Simulation summary

| Crystal | Case | Method | Remark | Result |
|---|---|---|---|---|
| OH-terminated α-cristobalite SiO2(101), 4.9 single SiOH/nm² | reaction O-AlMeCl* + NH3 → O-AlCl(NH2)* + CH4 (co-reactant's ligand exchange; following O-H* + AlMe2Cl → O-AlMeCl* + CH4; the grafted Al is bonded to one O and one OH of the surface), 1.63 nm² slab cell | RPBE//r²SCAN+rVV10 | r2SCAN+rVV10 missed its lab check on barriers; the saddle covers only part of the step | surface reaction barrier from the adsorbed reactant, E_act 1.38 eV; relative energy of the transition state (zero = separated reactants) 0.38 eV; reverse activation energy from the adsorbed products 1.09 eV |
| bare Si(001)-2×1 in a supercell containing four dimers | reaction PH3(g) → PH2* + H* (dissociative adsorption) at the two atoms of one dimer (bare Si and bare Si), 1.18 nm² slab cell | rev-vdW-DF2//r²SCAN+rVV10 | r2SCAN+rVV10 missed its lab check on barriers | surface reaction barrier from the adsorbed reactant, E_act 0.69 eV; relative energy of the transition state (zero = separated reactants) -0.45 eV; energy barrier of the reverse step 1.71 eV |